Computed values

monoclinic HfO2, Hf-site P (PHf), charge 0, spin 1/2, about C1 symmetry, nucleus: P with 3 O at 1.57 to 1.59 Å, part of the defect and with the most spin
functional: DD-PBE0 on HSE06 geometries
remark: this charge is never the stable one
integrated spin magnetization in the atom's Voronoi volume: 0.560 electrons

diamond cubic Si [Fd-3m], Ge on Si's site next to Zn on Si's site, charge 0, spin 1, about Cs symmetry, nucleus: Si with 1 Zn at 2.33 Å and 3 Si at 2.34 Å, 3.98 Å from the atom with the most spin
functional: PBEsol on HSE06 geometries
remark: the ground state is unsure
integrated spin magnetization in the atom's Voronoi volume: 0.019 electrons

zinc-blende SiGe, defect pair of Si-site P and a vacancy on the Si sublattice (PSi–VSi), an ordered alloy, charge 0, spin 1/2, about C1 symmetry, nucleus: P with 4 Ge at 2.38 to 2.44 Å, part of the defect, 4.58 Å from the atom with the most spin
functional: DFT-HSE06
remark: the ground state is unsure
integrated spin magnetization in the atom's Voronoi volume: 0.002 electrons
spin-up minus spin-down p occupation in the atom's PAW sphere: -0.001 electrons

4H-SiC [P6_3mc, No. 186], Si-site Mg (MgSi), 4H polytype, charge +1, spin 3/2, on the quasi-cubic site of Si, about C3v symmetry, nucleus: Si with 4 C at 1.86 to 1.88 Å, 1.86 Å from the atom with the most spin, mean of 6 alike
functional: DFT-HSE06
integrated spin magnetization in the atom's Voronoi volume: 0.002 electrons
spin-up minus spin-down s occupation in the atom's PAW sphere: -0.003 electrons
spin-up minus spin-down p occupation in the atom's PAW sphere: -0.004 electrons
d-projected spin magnetization within the atom's PAW sphere: 0.009 electrons

rutile TiO2 [P42/mnm], Cu on Ti's site, charge +2, spin 5/2, about C1 symmetry, nucleus: Cu with 6 O at 1.95 to 1.97 Å, part of the defect and with the most spin
functional: DFT-HSE06
remark: a lower, rearranged state exists
integrated spin magnetization in the atom's Voronoi volume: 1.096 electrons
spin-up minus spin-down s occupation in the atom's PAW sphere: -0.012 electrons
spin-up minus spin-down p occupation in the atom's PAW sphere: -0.020 electrons
d-projected spin magnetization within the atom's PAW sphere: 1.133 electrons

Si2N2O [Cmc21], C on N's site next to a vacancy of N, charge +3, spin 1/2, about C1 symmetry, nucleus: Si with 1 O at 1.56 Å, 1 N at 1.64 Å and 1 C at 1.75 Å, 1.75 Å from the atom with the most spin
functional: DFT-HSE06
integrated spin magnetization in the atom's Voronoi volume: 0.018 electrons
spin-up minus spin-down s occupation in the atom's PAW sphere: -0.006 electrons
spin-up minus spin-down p occupation in the atom's PAW sphere: -0.004 electrons
d-projected spin magnetization within the atom's PAW sphere: 0.013 electrons

alpha-quartz SiO2 [P3_221, No. 154], Si-site Cu (CuSi), charge 0, spin 3/2, about C2 symmetry, nucleus: Si with 4 O at 1.61 to 1.63 Å, 3.11 Å from the atom with the most spin, mean of 2 alike, the higher in isotropic coupling's size of 2 such
functional: DD-PBE0 on HSE06 geometries
integrated spin magnetization in the atom's Voronoi volume: 0.003 electrons

hafnon (HfSiO4), vacancy on the Si sublattice (VSi), charge 0, spin 1, about C1 symmetry, nucleus: Si with 4 O at 1.62 to 1.64 Å, 3.08 Å from the atom with the most spin
functional: DD-PBE0 on HSE06 geometries
remark: a lower, rearranged state exists; the state is in doubt
integrated spin magnetization in the atom's Voronoi volume: 0.000 electrons

θ-Al2O3 [C2/m, No. 12], vacancy on the Al sublattice (VAl), charge -1, spin 1, on the Al site with 4 O at a mean 1.77 Å, about C2h symmetry, nucleus: Al with 4 O at 1.73 to 1.80 Å, 3.2 Å from the atom with the most spin, mean of 2 alike
functional: r2SCAN on HSE06 geometries
integrated spin magnetization in the atom's Voronoi volume: -0.001 electrons

beta-Si3N4, defect pair of Si-site B and N-site C (BSi–CN), charge -1, spin 1/2, on the N site with 3 Si at a mean 1.73 Å, about Cs symmetry, nucleus: Si with 4 N at 1.71 to 1.75 Å, 4.1 Å from the atom with the most spin, mean of 2 alike
functional: DD-PBE0 on HSE06 geometries
integrated spin magnetization in the atom's Voronoi volume: 0.002 electrons

monoclinic ZrO2 [P21/c], La on Zr's site, charge 0, spin 1/2, about C1 symmetry, nucleus: La with 7 O at 2.25 to 2.44 Å, part of the defect, 2.37 Å from the atom with the most spin
functional: DFT-HSE06
remark: a lower, rearranged state exists
integrated spin magnetization in the atom's Voronoi volume: 0.023 electrons
spin-up minus spin-down s occupation in the atom's PAW sphere: 0.003 electrons
spin-up minus spin-down p occupation in the atom's PAW sphere: 0.015 electrons
d-projected spin magnetization within the atom's PAW sphere: 0.003 electrons
f-electron spin density integrated over the atomic PAW sphere: 0.003 electrons

indium gallium zinc oxide (InGaZnO4) [P2/m, No. 10], Ga-site vanadium, Ga and Zn ordered in rows, charge +1, spin 1/2, about Cs symmetry, nucleus: V with 5 O at 1.71 to 2.12 Å, part of the defect and with the most spin
functional: DFT-HSE06
integrated spin magnetization in the atom's Voronoi volume: 0.970 electrons
spin-up minus spin-down s occupation in the atom's PAW sphere: 0.007 electrons
spin-up minus spin-down p occupation in the atom's PAW sphere: 0.005 electrons
d-projected spin magnetization within the atom's PAW sphere: 0.958 electrons

HfZrO4 [Pc], Sb on Hf's site, polar orthorhombic phase, Hf and Zr in alternate (001) planes, charge -2, spin 1/2, about C1 symmetry, nucleus: Zr with 7 O at 2.13 to 2.35 Å, with the most spin
functional: DFT-HSE06
remark: this charge is never the stable one; a lower, rearranged state exists
integrated spin magnetization in the atom's Voronoi volume: 0.294 electrons
spin-up minus spin-down s occupation in the atom's PAW sphere: 0.024 electrons
d-projected spin magnetization within the atom's PAW sphere: 0.213 electrons
f-electron spin density integrated over the atomic PAW sphere: 0.001 electrons